Calculated properties

Within PBEsol + non-self-consistent spin-orbit coupling on rescaled r²SCAN geometries, gold (space group Fm-3m, #225) (remark: not checked against measurements) is found to have a bulk ballistic conductance per unit area along [1-21] at 300 K of 0.884 ×10¹⁵ S/m².
Within r²SCAN on HSE06 geometries, a nearest-neighbor Al_Zn–Vac_In pair in indium gallium zinc oxide (space group P2/m, #10) (Ga and Zn ordered in rows, charge -1, spin 1/2, on the In site with 6 O at a mean 2.19 Å, about Cs symmetry, nucleus: Ga with 5 O at 1.87 to 2.17 Å, 3.7 Å from the atom with the most spin, mean of 2 alike) is found to have a ⁶⁹Ga quadrupolar coupling constant CQ of 8.80 MHz and a ∫(ρ↑ − ρ↓) dV over the atom's Voronoi cell of -0.001 electrons.
Within harmonic transition-state theory on RPBE//rev-vdW-DF2, the Cl dissociation step SiClN(C(CH3)(NCH(CH3)2))(CH(CH3)2)(ad) → SiN(C(CH3)(NCH(CH3)2))(CH(CH3)2)(ad) + Cl(ad) on the Co/Si-terminated CoSi(100) slab is found to have a log10(kf/s⁻¹) at 200 °C of 11.7, a log10(kf/s⁻¹) at 300 °C of 12.0, a log10(kf/s⁻¹) at 400 °C of 12.2 and a log10 kb (s⁻¹ per site, unit coverages) at 300 °C of 10.5.
Interstitial Ga in zinc-blende GaP (space group F-43m) (charge 0, spin 1/2, about Cs symmetry, nucleus: P with 4 Ga at 2.35 to 2.36 Å, 5.31 Å from the atom with the most spin, mean of 2 alike) was studied in HSE06 hybrid DFT (remark: this charge is never the stable one; the state is in doubt), where its ∫(ρ↑ − ρ↓) dV over the atom's Voronoi cell equals 0.013 electrons, its atomic s spin population ρs (PAW sphere) equals 0.002 electrons and its spin-up minus spin-down p occupation in the atom's PAW sphere equals 0.006 electrons.
Within r2SCAN meta-GGA, P substituting for Al at the coincidence interface of Al-terminated θ-CuAl2(001) with TiN(001) (area per solute 0.72 nm², supercell with 1:4 surface cells, rotation angle 0°, in-plane strains in TiN of 0.3% and 0.3%) (remark: not checked against measurements; an idealized interface, with no sites tried inside the TiN; the solute relaxes over 1 Å off that site) is found to have a solute binding energy at the most stable site relative to a substitutional site in bulk CuAl2, negative if bound of -0.37 eV.
Within B2GP-PLYP-D3(BJ)//ωB97X-D3(BJ), the electron-induced cleavage of a free RhCl(CO) molecule into neutral RhCl, the CO⁺ fragment ion and 2 outgoing electrons (remark: not checked against measurements; a ground state's spin is unsure) is found to have a 0 K thermochemical threshold energy of 16.05 eV.
Within ωB97M-V//PBE0-D3(BJ), the gas-phase reaction W(NEtMe)6 → W(NEtMe)5 + NEtMe (remark: not checked against measurements) is found to have a DH_298 (bond dissociation enthalpy) of 184.0 kJ/mol, a ΔG (298 K, 1 bar) of 108 kJ/mol, a ΔG (500 K, 1 bar) of 58 kJ/mol and a ΔG (700 K, 1 bar) of 11 kJ/mol.
thermal ALD of NbSi2 on Si-terminated NbSi2(10-12) from NbH3Cp2, then SiH4, then H2 (doses: 10 Pa for 2 s then 100 Pa for 10 s then 100 Pa for 10 s, with 5 s purges) was studied in a mean-field microkinetic model on r²SCAN+rVV10//rev-vdW-DF2 (worse than guessing on published processes) (remark: this model missed its lab check; the model has no sink for the precursor's carbon, so any that stays limits growth; saturation is unsure, as dense layers rebuild the surface; no growth of NbSi2; that may be false, as this functional puts deposition too far uphill; not yet steady), where its net Nb deposition per ALD cycle at 100 °C equals 0.00 atoms/nm² and its net Si deposition per ALD cycle at 100 °C equals 0.00 atoms/nm².
Within HSE06 (relaxed in HSE06), nitrogen substituting for oxygen in amorphous indium gallium zinc oxide (In:Ga:Zn = 3:1:2) (first coordination shell of the O site before defect formation: Zn 1.93 Å, In 2.17 Å, Zn 2.22 Å, In 2.26 Å) (remark: a learned potential made the glass; not checked against measurements, and a related check on crystals missed; one site in one model) is found to have an effective correlation energy U of 0.08 eV.
Within HSE06 on r²SCAN geometries, an In atom (neighbours O at 2.03, 2.03, 2.10 and 2.13 Å; nearest metal Ga at 3.12 Å; 5.31 Å from the defect) at an O vacancy (charge +1; the missing O was bonded to 2 In and 1 Ga; nearest metals Ga at 2.0 Å, In at 2.3 Å, In at 2.4 Å, Ga at 2.9 Å and In at 3.5 Å) in amorphous oxide of In and Ga in the atomic ratio 3:1 (remark: a learned potential made the glass; it may ionize in a larger cell; this form is never the stable one in HSE06) is found to have a s contribution to the local spin moment in the PAW sphere of 0.007 electrons, an on-site p spin magnetisation within the PAW radius of 0.001 electrons and a d-projected spin population within the atomic PAW sphere of 0.001 electrons.
Within r²SCAN+rVV10, a surface Ni atom (bonded to 4 Si, and to Cl of the adsorbate; 0.1 Å above the adsorbate-free surface's top heavy atom) beside intact adsorbed BCl3 on NiSi(010) (clean surface, Pnma indexing, b = shortest axis) (adsorbate coverage of 0.89 per nm²) (remark: the thin slab distorts; the surface is metastable, as it has a lower form; at best metastable, as a reacted form is lower) is found to have a smallest bonded Ni–Si distance of 2.25 Å, a max. Ni-Si bond distance of 2.38 Å and a substrate–adsorbate bond distance d(Ni–Cl) of 2.40 Å.
Within r²SCAN+rVV10//rev-vdW-DF2, SiBr3I on Si-terminated TiSi(210) (b < c < a setting) (remark: the same calculation in rev-vdW-DF2 missed its lab check; some starts fell apart, so it may be short-lived) is found to have an Ead (negative = bound) of -0.94 eV and a ΔEf [HBr(g)/SiH4(g)/HI(g)/H2(g) reference] of -3.96 eV.
Within r2SCAN meta-GGA, H_i in hexagonal boron nitride (at the experimental lattice parameters, charge state +1) is found to have a Bader charge on a single N atom at 1.0 Å from the defect centre of -2.00 e, a B Bader charge averaged over 3 atoms located 2.0 Å from the center of the defect of 2.21 e, a Bader charge on a single B atom at 2.1 Å from the defect centre of 2.20 e, a N Bader charge averaged over 3 atoms located 2.5 Å from the center of the defect of -2.22 e, a N Bader charge averaged over 6 atoms located 2.8 Å from the center of the defect of -2.22 e and a Bader charge on a single B atom at 3.2 Å from the defect centre of 2.23 e.
Within r²SCAN-D4/SMD//B3LYP-D4, hydrolysis of Ga(OH)2(H2O)–NHGa(OH)2(H2O) (a cluster mimicking GaN) at the Ga–N bond promoted by NH3(aq) (hydrolysis reaction, 3 additional explicit waters, etchant concentration 1 mol/L) (remark: this method missed its lab check; the change with temperature is unreliable; the metal has fewer neighbors than in many solids, so may react far more easily than its film; the metal may hold too few waters; ωB97M-V's barriers on metals are below measured ones; forms with a further bridge, which can be much lower, were left out) is found to have a common logarithm of the transition-state theory (TST) rate per bond per second in 1 molar etchant at 80 °C of 4.1.
Within DFT-LDA, a perovskite cell of 8 SrTiO3 units with co-substitution of 1 Sr by La and 1 O by N (most stable configuration found, fully relaxed, C2 symmetry, pseudocubic a ≤ b ≤ c, clamped single-domain values at 0 K) (remark: the same calculation in r2SCAN+rVV10 missed its lab check; functionals disagree on whether it's polar; the cell is polar, so this may be a frozen ferroelectric's response; omits the quantum motion that keeps real SrTiO3 non-polar) is found to have an avg. static dielectric constant κ of 296, a static dielectric constant ε0 in the a direction of 233, a static dielectric constant along b of 233 and an εc(0) of 424.
A Ga atom (with a share of the trapped electrons; neighbours O at 1.84, 1.85 and 1.94 Å; nearest metal In at 2.81 Å; 2.66 Å from the defect) at interstitial H (charge -1; as a hydroxyl; nearest metals In at 2.6 Å, Ga at 2.7 Å, In at 2.7 Å, In at 2.7 Å and In at 2.8 Å) in a-InGaZnO (In:Ga:Zn = 10:1:1) was studied in LAK on r²SCAN geometries (remark: such values missed their lab check; a learned potential made the glass; it may ionize in a larger cell; metals trap two of the electrons, and in HSE06 such forms are almost never as stable as charge +1), where its ⁷¹Ga QCC (C_Q) equals -17.3 MHz and its asymmetry parameter η of the electric field gradient tensor equals 0.78.
Within rev-vdW-DF2, C54-TiSi2(111), Si-terminated: cyclo[CH(SiI3)CHCHCHCH]* → cyclo[CH(SiI2)CHCHCHCH]* + I* (remark: this method missed its lab check; the barrier may be too low, as DFT didn't follow the whole path) is found to have an activation energy (Ea) relative to the adsorbed reactant state of 0.63 eV and an apparent activation barrier, referenced to the gas-phase reactant of -0.35 eV.
Ba3Li4Sb4 (space group Immm, #71) (structure optimized with r2SCAN, axes chosen so that c > b > a) was studied in r²SCAN with spin–orbit coupling + Boltzmann transport with a constant relaxation time (remark: the same calculation in r2SCAN missed its lab check on Hall coefficients for a constant mean free path; without dispersion, so weakly bound layers or chains may lie too far apart; its Fermi surface is small, so slight doping could change this greatly; it has a gap, or nearly one, in some functional, so may be no metal; a component's sign depends on the scattering that is assumed; so anisotropic that a polycrystal's value can lie far from the mean), where its normal Hall coefficient at 295 K (low field along a, negative for n-type conduction) equals 124 ×10⁻¹⁰ m³/C, its normal Hall coefficient at 295 K (low field along b, negative for n-type conduction) equals 840 ×10⁻¹⁰ m³/C, its initial slope dρ_H/dB of the ordinary Hall resistivity at 295 K for B ∥ c (negative if electron-like) equals 83.0 ×10⁻¹⁰ m³/C and its orientationally averaged weak-field ordinary Hall coefficient at 295 K equals 349 ×10⁻¹⁰ m³/C.
the reaction cyclo[CH2CH2CH2CH2CHCH]* → cyclo[CH2CH2CH2CHCHCH]* + H* on Co(0001) was studied in rev-vdW-DF2 (remark: this method missed its lab check), where its activation energy (Ea) relative to the adsorbed reactant state equals 0.25 eV and its apparent activation barrier, referenced to the gas-phase reactant equals -0.83 eV.
Ni hopping between interstitial positions in hexagonal gallium(III) nitride (path: the lowest for long-range travel within one plane, charge +2) was studied in HSE06 hybrid DFT (remark: a rival form or path lies close; the supercell may bias an open shell's anisotropy; not checked against measurements), where its ΔP_min, lowest principal value of the transition-state elastic dipole tensor less the orientational average of the ground-state one (P > 0 for expansion) equals 4.8 eV, its second-largest eigenvalue of the migration dipole tensor P_sad − ⟨Pgs⟩, ground state averaged over its orientations, positive sign for dilation equals 6.6 eV and its largest eigenvalue of ΔPij = Pij(saddle) − ⟨Pij(ground state)⟩ averaged over orientations (positive for lattice expansion) equals 17.0 eV.
wz-GaN with Sc on 16.7% of all cation sites, added plane by plane to adjacent (0001) layers (no external stress, supercell composition Ga40Sc8N48) was studied in r²SCAN+rVV10, where its mean in-plane Born effective charge of Ga (plane normal to c) equals 2.67 e, its mean Born effective charge of gallium parallel to the c axis equals 2.80 e, its mean in-plane Born effective charge of Sc (plane normal to c) equals 3.12 e, its mean Born effective charge of scandium parallel to the c axis equals 3.06 e, its mean in-plane Born effective charge of N (plane normal to c) equals -2.75 e and its mean Born effective charge of nitrogen parallel to the c axis equals -2.84 e.
The etch step (*O)3Si(OH) + HF(g) + H2O(g) → (*O)3SiF + H2O(g) + H2O(g) (HF replacing OH, with H2O as the proton's relay) on amorphous SiO2 with 4.1 OH per nm² (at a site where one Si atom starts bonded to O at 1.59, O at 1.61, O at 1.64, O at 1.65 Å, 1.45 nm² cell) was studied in r²SCAN+rVV10 (remark: one patch of a glass that a learned potential made; one site of one small amorphous model; the surface is metastable, as it has a lower form), where its zero-point energy contribution to the activation energy from the adsorbed state equals -0.03 eV, its zero-point correction to the apparent activation barrier, measured from the separated reactants equals 0.15 eV, its zero-point-energy correction to the reactant co-adsorption energy before reaction equals 0.18 eV and its ΔE_ZPE for the reaction, from isolated reactants to isolated products equals 0.00 eV.
Within PBEsol (partly with r²SCAN force constants) + T-matrix and Boltzmann transport, Er on C's site in 3C-SiC (space group F-43m) (charge +3, Er relaxed off the site, like an interstitial beside a vacancy, no free-carrier scattering) (remark: the same calculation in r2SCAN missed its lab check on dopants that give free carriers; the defect's scattering is probably a little low; may not be converged in the phonon mesh; rough, as it's largely extrapolated to long waves; from a small supercell, whose images affect the defect strongly) is found to have a κ_lat(300 K) at a defect concentration of 1×10²¹ cm⁻³ of 28.7 W/m·K.
The reaction CoCp(CO)2 → Co(C5H5)(CO)* + CO* (CoCp(CO)2 = dicarbonyl(cyclopentadienyl)cobalt) at a full inhibitor layer of bis(dimethylamino)dimethylsilane (bound by SiMe2(NMe2)2 → SiC6H17N2* + ½ H2; 1.9 per nm²), less one molecule per cell, on pristine Ru(0001) (A = 1.57 nm² per cell) was studied in r²SCAN+rVV10 (remark: not checked against measurements; from a constrained structure, not a true saddle), where its ΔETS (vs. separated reactants) equals -3.36 eV and its ΔE‡ (from the adsorbed state) equals 0.12 eV.